Computed values

| Crystal | Case | Method | Remark | Result |
|---|---|---|---|---|
| adsorbed PH3 on bare Cu(111) | 1.14 intact molecules per nm² | r2SCAN+rVV10 | - | net Bader charge on the adsorbate 0.14 e; work function change on adsorption -0.84 eV |
| OH-terminated amorphous Al2O3 (7.2 OH nm⁻²) | reaction triazole → C2H2N3* + H* (by N-H scission; triazole = 1,2,4-triazole), A = 1.11 nm² per cell | r2SCAN+rVV10 | this method missed its lab check on barriers; includes a surface proton's move; one patch of a glass that a learned potential made; other bonds change too; the slab has a lower form | activation barrier (from the adsorbed state) 0.84 eV |